Computed values

Q: What does LDA give for the CrGeTe2(001) surface [Pnnm] (6.1 Å thick)?
A: The work function Φ is 4.7 eV.